[hybrid DFT (HSE06)] HfZrO4 (space group Pc), Pd migration by the interstitial mechanism, an ordered alloy, path: the lowest for long-range travel along one line, charge +2 (remark: a rival form or path lies close; not checked against measurements): migration volume (positive if pressure raises the barrier) = 5.8 Å3, strain derivative of the migration barrier for biaxial strain in the (001) plane (tensile positive) = -68 meV/%, strain derivative of the migration barrier for uniaxial stress along [100] (tensile strain positive) = -27 meV/%
[HSE06 on r2SCAN geometries] amorphous 2:1:1 indium-gallium-zinc oxide, O vacancy holding one H (charge 0; with one electron trapped on metals) (remark: not checked against measurements; a learned potential made the glass; such forms are almost never the stable ones; some sites may ionize in a larger cell; some sites ionize in HSE06): total In, Ga and H hyperfine broadening of the ESR signal (1σ), average of 4 sites = 136.7 mT, square root of the second central moment of the full In, Ga and H EPR hyperfine pattern, minimum over 4 sites = 45.0 mT, maximum standard deviation of the full EPR spectrum due to In, Ga and H hyperfine coupling among 4 sites = 271.2 mT, 1σ spread of ΔB_rms for the full ESR pattern from In, Ga and H hyperfine splittings (4 sites) = 95.6 mT
[ωB97X-D3(BJ)] gas-phase reaction Ru(cyclo[CHCHCHCHN])(EtCp) + SiH(NH2)3 → RuH(cyclo[CHCHCHCHN]) + Si(NH2)3(cyclo[C(CH2CH3)CHCHCHCH]), second reactant: a molecular model of a hydride on nitride; surface modeled: silicon nitride: d(Ru–H) of the new bond in the first product = 1.63 Å, Mayer bond order of the first product's new ruthenium–hydrogen bond = 0.92, Hirshfeld atomic charge of ruthenium in product 1 = 0.33 e, length of the new silicon–carbon bond in the second reaction product = 1.92 Å, Si-C Mayer BO (bond formed, product 2) = 0.85, Hirshfeld charge at the Si center of the second product = 0.45 e
[r2SCAN + Kubo-Greenwood on PBEsol geometries] tungsten disilicide (space group I4/mmm), randomly distributed N interstitials, N_defects/N_sites = 3.2/100, static ions, directional average (remark: not checked against measurements; over 15% unsure, as the sampled cells differ; the extrapolation to zero broadening is over 20% unsure; the cells have too few levels near the Fermi level for a sure extrapolation; the host has few or slow carriers, so it may be off severalfold): residual resistivity ρ0 = 233 μΩ-cm, specific residual resistivity of the defects ρ0/c = 73 μΩ cm per % of sites